Task: estimate the dielectric-dependent range-separated hybrid r2SCAN result for As-for-Ga substitution in a freestanding monolayer of GaSe.
Answer: ground-state charge for electron chemical potential at midgap 0.00 e, stable charge state, max. 2 e and q_min (stable charge states) -2 e

Q: What does rev-vdW-DF2 give for vanadium on Zr's site in free-standing monolayer ZrNCl (β)?
A: The ground-state charge for electron chemical potential at midgap is 1 e.

Task: estimate the r2SCAN+rVV10 result for Ru on W's site beside an adatom of H in free-standing monolayer 2H-WSe2.
Answer: ground-state charge for electron chemical potential at midgap 0.00 e

Q: What does r2SCAN+rVV10 give for silicon substituting for tin in a free-standing black-phosphorus-like puckered SnSe monolayer?
A: The ground-state charge for electron chemical potential at midgap is 0.00 e.

Task: estimate the rev-vdW-DF2 result for Cr_ad on free-standing ML InSe.
Answer: ground-state charge for electron chemical potential at midgap 1 e

Q: What does dielectric-dependent range-separated hybrid r2SCAN give for an adatom of In on free-standing monolayer 1T-SnSe2?
A: The ground-state charge for electron chemical potential at midgap is 1 e, the stable charge state, max. is 1 e and the q_min (stable charge states) is 0.00 e.

Q: What does hybrid DFT (HSE06) give for Pb on Ga's site in free-standing monolayer GaS?
A: The ground-state charge for electron chemical potential at midgap is 1 e, the stable charge state, max. is 1 e and the q_min (stable charge states) is -1 e.

Task: estimate the rev-vdW-DF2 result for substitutional point defect Fe_B in an unsupported h-BN monolayer.
Answer: ground-state charge for electron chemical potential at midgap 0.00 e

Q: What does rev-vdW-DF2 give for a single Al atom adsorbed on the Se side of free-standing 2H Janus MoSSe monolayer?
A: The ground-state charge for electron chemical potential at midgap is 1 e.

Task: estimate the hybrid DFT (HSE06) result for an adsorbed tungsten atom on freestanding single-layer WS2 (2H phase) under a biaxial tensile strain of 4% (remark: a further charge may be stable; a charge is only barely stable).
Answer: ground-state charge for electron chemical potential at midgap 0.00 e, stable charge state, max. 1 e and q_min (stable charge states) 0.00 e

Q: What does hybrid DFT (HSE06) give for substitutional CO on the Se site in freestanding single-layer 1T-PtSe2?
A: The ground-state charge for electron chemical potential at midgap is 0.00 e, the stable charge state, max. is 1 e and the q_min (stable charge states) is -1 e.

Q: What does rev-vdW-DF2 give for an adatom of Nb on free-standing monolayer 2H-MoS2?
A: The ground-state charge for electron chemical potential at midgap is 0.00 e.

Q: What does dielectric-dependent range-separated hybrid r2SCAN give for Ni on S's site in free-standing monolayer 1T-HfS2 (remark: a further charge may be stable)?
A: The ground-state charge for electron chemical potential at midgap is 1 e, the stable charge state, max. is 2 e and the q_min (stable charge states) is 0.00 e.

Q: What does hybrid DFT (HSE06) give for F_S in a penta-PdS2 single layer without substrate?
A: The ground-state charge for electron chemical potential at midgap is 0.00 e, the stable charge state, max. is 0.00 e and the q_min (stable charge states) is -1 e.

Q: What does hybrid DFT (HSE06) give for P-for-Cl substitution in a freestanding monolayer of BiOCl (remark: a further charge may be stable)?
A: The ground-state charge for electron chemical potential at midgap is 2 e, the stable charge state, max. is 2 e and the q_min (stable charge states) is -2 e.

Task: estimate the dielectric-dependent range-separated hybrid r2SCAN result for Hf_Mo–H_ad complex in free-standing monolayer 2H-MoTe2 (remark: a charge is only barely stable).
Answer: ground-state charge for electron chemical potential at midgap -1 e, stable charge state, max. 1 e and q_min (stable charge states) -1 e